{"compound": "cadmium mercury telluride CdHgTe2", "space_group": "Cm, monoclinic", "system": "neutral Hg-site vacancy (site 2 of 3), 36-atom supercell, referenced to the pure elements", "method": "GGA-PBEsol", "remark": "doubtful", "ΔEf [eV]": 1.61}
{"compound": "AlGaN2", "space_group": "P3m1", "system": "Ti substituting for Al (site 3 of 3), 16.7% Ti", "method": "GGA-PBE", "remark": "doubtful", "total spin magnetic moment of the cell [μ_B]": 0.241, "maximum local spin moment [μ_B]": 0.134}
{"compound": "As2GaIn2P", "space_group": "P3m1, trigonal", "method": "MACE-MPA-0 (machine-learned potential)", "lowest q = 0 optical phonon frequency ν_opt (minus sign if imaginary) [cm^-1]": 46.99}
{"compound": "lithium molybdenum carbide LiMoC2", "space_group": "R-3m, rhombohedral", "system": "(11-20)-oriented surface, film thickness 7.7 Å", "method": "r²SCAN", "mean nearest-neighbor separation [angstrom]": 1.945, "slab thickness between the outermost nuclei [angstrom]": 6.776, "minimum nearest-neighbour distance [angstrom]": 1.307}